Simulation summary

| Formula | Symmetry | System | Method | Remark | Result |
|---|---|---|---|---|---|
| Zn-doped monoclinic ZrO2 (P21/c) with Zn on 3.12% of cation sites and charge-compensating vacancies on 1.56% of O sites | - | 0% biaxial strain relative to the polar phase's (001) plane, lowest-energy orientation for this phase, one Zr31ZnO63 SQS cell | r2SCAN+rVV10 | - | density ρ 5.825 g cm⁻³; effective polar phonon frequency 348 cm^-1 |
| Ga-doped monoclinic ZrO2 (P21/c) with Ga on 12.5% of cation sites and charge-compensating vacancies on 3.12% of O sites | - | 0% biaxial strain relative to the polar phase's (001) plane, lowest-energy orientation for this phase, one Zr28Ga4O62 SQS cell | r2SCAN+rVV10 | - | density ρ 5.790 g cm⁻³; effective polar phonon frequency 338 cm^-1 |
| monoclinic (P21/c) ZrO2 with Lu on 6.25% of the cation sites and compensating vacancies on 1.56% of the O sites | - | clamped to the polar phase's (001) plane at +2% biaxial strain, in its own lowest orientation, one quasi-random Zr30Lu2O63 cell | r2SCAN+rVV10 | - | density ρ 5.993 g cm⁻³; effective polar phonon frequency 347 cm^-1 |
| P42/nmc-phase HfO2 with 6.25% Si cation substitution and uncompensated vacancies on 1.56% of the O sites | - | zero pressure, one Hf30Si2O63 SQS | r2SCAN+rVV10 | the tetragonal cell is distorted, and is tetragonal only on average | density ρ 10.170 g cm⁻³; effective polar phonon frequency 211 cm^-1 |
| polar orthorhombic (Pca21) ZrO2 with Gd on 6.25% of the cation sites and F on 3.12% of the anion sites | - | stress-free, one quasi-random Zr30Gd2O62F2 cell | r2SCAN+rVV10 | - | density ρ 6.153 g cm⁻³; effective polar phonon frequency 300 cm^-1 |
| hexagonal wurtzite GaN containing scandium on 25% of cation sites, arranged as whole columns along [0001] | - | Ga36Sc12N48 supercell, zero stress | r2SCAN+rVV10 | - | density ρ 5.366 g cm⁻³; effective polar optical phonon frequency in the plane normal to c 544 cm^-1; effective polar phonon frequency parallel to c 490 cm^-1 |
| solid Sn(PMe3)2Cl4 | - | molecular solid crystallizing in P21/c, primitive cell containing 2 formula units | rev-vdW-DF2 | - | density ρ 1.865 g cm⁻³; length of the unique-axis lattice vector 8.476 angstrom; lowest optical phonon frequency at q = 0 34 cm^-1 |
| VSi2 | P6222, no. 180 | randomly distributed Si vacancies, 12.2 defects per 100 lattice sites, i.e. 18% of the Si sublattice | DFT-PBEsol | the lattice partly rebuilt itself on relaxing; a cell changed shape, which a film might not allow | density ρ 4.52 g cm⁻³; volume change relative to the perfect crystal with the same number of lattice sites (uncertainty at least 0.5 percentage points) -4.8 % |
| polar orthorhombic Hf0.5Zr0.5O2 (space group Pca2₁) | - | (011) film, εxx = εyy = -1%, single SQS cell (Hf16Zr16O64) | r2SCAN+rVV10 | - | density ρ 8.362 g cm⁻³; effective polar phonon frequency 318 cm^-1 |
| Ba-doped tetragonal (P42/nmc) HfO2 with Ba on 6.25% of cation sites and compensating vacancies on 3.12% of O sites | - | 0% biaxial strain relative to the polar phase's (001) plane, lowest-energy orientation for this phase, one Hf30Ba2O62 SQS cell | r2SCAN+rVV10 | the tetragonal cell is distorted, and is tetragonal only on average | density ρ 10.169 g cm⁻³; effective polar phonon frequency 266 cm^-1 |
| Ti(C7H13BN)Cl3(cr) | - | molecular P21 phase with a 2-formula-unit primitive cell | rev-vdW-DF2 | - | density ρ 1.534 g cm⁻³; length of the unique-axis lattice vector 12.377 angstrom; lowest optical phonon frequency at q = 0 20 cm^-1 |
| monoclinic (P21/c) Hf0.5Zr0.5O2 with Al on 6.25% of the cation sites and compensating vacancies on 1.56% of the O sites | - | clamped to the polar phase's (001) plane at +2% biaxial strain, in its own lowest orientation, one quasi-random Hf15Zr15Al2O63 cell | r2SCAN+rVV10 | - | density ρ 7.672 g cm⁻³; effective polar phonon frequency 347 cm^-1 |
| MoSi2 | I4/mmm, no. 139 | randomly distributed O interstitials, c = 5.8/100 per lattice site | DFT-PBEsol | - | density ρ 6.18 g cm⁻³; volume change relative to the perfect crystal with the same number of lattice sites (uncertainty at least 0.5 percentage points) 4.5 % |
| solid W(C5H5)(CF3)(CO)3 (CF3 has SMILES F[C-](F)F) | - | molecular crystal, space group P1, 1 formula unit per primitive cell, hypothetical packing copied from the Mo analogue | rev-vdW-DF2 | - | density ρ 2.662 g cm⁻³; lowest optical phonon frequency at q = 0 38 cm^-1 |
| solid Ga2(C4H10N2O2)(Me)4 (C4H10N2O2 has SMILES CN([O-])CCN(C)[O-]) | - | molecular crystal, space group Pbcn, 4 formula units per primitive cell | rev-vdW-DF2 | - | density ρ 1.594 g cm⁻³; shortest lattice parameter 7.496 angstrom; median of the three unit-cell edge lengths 10.905 angstrom; max(a, b, c) 16.191 angstrom |
| wurtzite AlN with B on 16.7% of the cation sites and Lu on 16.7% of the cation sites | - | stress-free, one quasi-random Al32B8Lu8N48 cell | r2SCAN+rVV10 | - | density ρ 4.925 g cm⁻³; effective polar optical phonon frequency in the plane normal to c 587 cm^-1; effective polar phonon frequency parallel to c 492 cm^-1 |
| (Y, P)-codoped t-Hf0.5Zr0.5O2 (P42/nmc) with dopants on 9.38% and 9.38% of cation sites, respectively | - | zero pressure, one Hf13Zr13Y3P3O64 SQS | r2SCAN+rVV10 | the tetragonal cell is distorted, and is tetragonal only on average | density ρ 7.517 g cm⁻³; effective polar phonon frequency 246 cm^-1 |
| tetragonal (P42/nmc) ZrO2 doped with Ca on 3.12% of the cation sites, with compensating vacancies on 1.56% and uncompensated vacancies on 1.56% of the O sites | - | zero pressure, one Zr31CaO62 SQS | r2SCAN+rVV10 | - | density ρ 5.968 g cm⁻³; effective polar phonon frequency 213 cm^-1 |
| Ni2Si | Pnma, no. 62 | site-exchange disorder, degree of long-range order η = 0.74, 1 for perfect order, 0 for a random alloy | DFT-PBEsol | a cell changed shape, which a film might not allow | density ρ 7.53 g cm⁻³; volume change relative to the perfect crystal with the same number of lattice sites (uncertainty at least 0.5 percentage points) 1.1 % |
| AlN (wurtzite), Mg content 16.7% and Si content 16.7% of cation sites | - | (0001) film, εxx = εyy = +2%, single SQS cell (Al32Mg8Si8N48) | r2SCAN+rVV10 | - | density ρ 3.142 g cm⁻³; effective polar optical phonon frequency in the plane normal to c 617 cm^-1; effective polar phonon frequency parallel to c 582 cm^-1 |
| monoclinic ZrO2 (P21/c) alloyed with La and Ta at 3.12% and 3.12% of the metal sites, respectively | - | zero pressure, one Zr30LaTaO64 SQS | r2SCAN+rVV10 | - | density ρ 6.012 g cm⁻³; effective polar phonon frequency 341 cm^-1 |
| Gd-doped tetragonal (P42/nmc) ZrO2 with Gd on 6.25% of cation sites and compensating vacancies on 1.56% of O sites | - | 0% biaxial strain relative to the polar phase's (111) plane, lowest-energy orientation for this phase, one Zr30Gd2O63 SQS cell | r2SCAN+rVV10 | - | density ρ 6.208 g cm⁻³; effective polar phonon frequency 224 cm^-1 |
| Al3O3N in the amorphous state | - | over an ensemble of 5 cells of 112 atoms | r2SCAN+rVV10 | a learned potential made the glass | density 3.17 g/cm³ |
| wurtzite AlN with Sc on 25% of the cation sites | - | stress-free, one quasi-random Al36Sc12N48 cell | r2SCAN+rVV10 | - | density ρ 3.366 g cm⁻³; effective polar optical phonon frequency in the plane normal to c 628 cm^-1; effective polar phonon frequency parallel to c 519 cm^-1 |
| GaN (wurtzite), Mg content 8.33% and Ti content 8.33% of cation sites | - | zero pressure, one Ga40Mg4Ti4N48 SQS | r2SCAN+rVV10 | - | density ρ 5.641 g cm⁻³; effective polar optical phonon frequency in the plane normal to c 547 cm^-1; effective polar phonon frequency parallel to c 508 cm^-1 |
| AlN (wurtzite), B content 4.17% and Y content 4.17% of cation sites | - | zero pressure, one Al44B2Y2N48 SQS | r2SCAN+rVV10 | - | density ρ 3.416 g cm⁻³; effective polar optical phonon frequency in the plane normal to c 643 cm^-1; effective polar phonon frequency parallel to c 602 cm^-1 |
| Al3Zr | Pm-3m, no. 221 | random distribution of Zr on the Al sublattice, 5.8 defects per 100 lattice sites, i.e. 8% of the Al sublattice | DFT-PBEsol | - | density ρ 4.44 g cm⁻³; volume change relative to the perfect crystal with the same number of lattice sites (uncertainty at least 0.5 percentage points) 3.4 % |
| Be-doped tetragonal (P42/nmc) HfO2 with Be on 3.12% of cation sites and compensating vacancies on 1.56% of O sites | - | 0% biaxial strain relative to the polar phase's (001) plane, lowest-energy orientation for this phase, one Hf31BeO63 SQS cell | r2SCAN+rVV10 | the tetragonal cell is distorted, and is tetragonal only on average | density ρ 10.239 g cm⁻³; effective polar phonon frequency 236 cm^-1 |
| wurtzite Al0.67Sc0.33N doped with 8.33% B on the cation sites | - | (0001) film, εxx = εyy = -3%, single SQS cell (Al28Sc16B4N48) | r2SCAN+rVV10 | - | density ρ 3.466 g cm⁻³; effective polar optical phonon frequency in the plane normal to c 613 cm^-1; effective polar phonon frequency parallel to c 491 cm^-1 |
| Cu50Ta50 in the amorphous state | - | spin-unpolarized | RPBE on rescaled r2SCAN cells | not checked against measurements; a learned potential made the glass | density (ρ) 12.93 g cm⁻³ |
| P:HfO2, tetragonal P42/nmc, 12.5% cation-site substitution with 3.12% cation-site vacancies as charge compensation | - | zero pressure, one Hf27P4O64 SQS | r2SCAN+rVV10 | the tetragonal cell is distorted, and is tetragonal only on average | density ρ 9.343 g cm⁻³; effective polar phonon frequency 258 cm^-1 |
| m-phase ZrO2 (P21/c) with a titanium content of 6.25% of all cations | - | +1% biaxial strain relative to the polar phase's (001) plane, lowest-energy orientation for this phase, one Zr30Ti2O64 SQS cell | r2SCAN+rVV10 | - | density ρ 5.741 g cm⁻³; effective polar phonon frequency 330 cm^-1 |